DFT results

When the reaction Hf(acac)3* + Hacac(g) → Hf(acac)4* + H* (on O) at a top Hf atom (originally bonded to 6 O) on uncovered monoclinic HfO2 (-111) (surface area of 1.31 nm² per cell) is calculated with rev-vdW-DF2//r2SCAN+rVV10 (remark: not checked against measurements; a state may be metastable; crowded by its periodic images), the reaction energy of ligand uptake is -0.50 eV.
When perovskite SrTiO3 with 1 Ti replaced by Zr in a supercell of 4 formula units ((110) film with in-plane lattice fixed to that of SrRuO3, P1 symmetry, a ≤ b in pseudocubic axes, single domain, fixed strain, 0 K) is calculated with DFT-LDA (remark: the same calculation in r2SCAN+rVV10 missed its lab check; a very soft mode makes the permittivity uncertain normal to the film; for one orientation of the dopants; the cell is polar, so this may be a frozen ferroelectric's response; omits the quantum motion that keeps real SrTiO3 non-polar), the lowest principal static k-value is 110, the intermediate principal static relative permittivity is 132 and the static dielectric constant κ along the highest-permittivity principal axis is 203.